Within r2SCAN+rVV10, (NH$_{4}$)$_{2}$Si(NH$_{3}$)S$_{3}$·2NH$_{3}$ in P$\bar{1}$, No. 2 is found to have a distance to the next valence band of 0.00 eV.

Within r2SCAN, BaGe$_{2}$N$_{2}$O$_{2}$ in Pbcn, No. 60 is found to have a distance to the next valence band of 0.00 eV.

B$_{2}$CdO$_{5}$Sr in C2/c, No. 15 was studied in r2SCAN, where its distance to the next valence band equals 0.00 eV.

O$_{24}$P$_{6}$Sb$_{2}$Ti$_{3}$ in R3, No. 146 was studied in r2SCAN, where its distance to the next valence band equals 0.20 eV.

Within r2SCAN, Cr$_{2}$Cs$_{3}$HO$_{8}$ in C2/m, No. 12 is found to have a distance to the next valence band of 0.00 eV.

KNaO$_{5}$PrTa in P4/nmm, No. 129 was studied in r2SCAN, where its distance to the next valence band equals 0.36 eV.

Hg$_{2}$SO$_{4}$ (mercurous sulfate) in P2/c, No. 13 was studied in r2SCAN+rVV10, where its distance to the next valence band equals 0.66 eV.

Within r2SCAN, LaCuW2O8 in P-1 is found to have a distance to the next valence band of 0.44 eV.

Within r2SCAN+rVV10, CH6N8O5 in P21/m is found to have a distance to the next valence band of 0.00 eV.

Within r2SCAN, Ca(OH)Br (calcium hydroxide bromide) in P6$_{3}$mc, No. 186 is found to have a distance to the next valence band of 0.00 eV.

CaAgP3O9 in P-1 was studied in r2SCAN, where its distance to the next valence band equals 0.03 eV.

Within r2SCAN+rVV10, C$_{12}$H$_{22}$N$_{4}$O$_{10}$ in P$\bar{1}$, No. 2 is found to have a distance to the next valence band of 0.15 eV.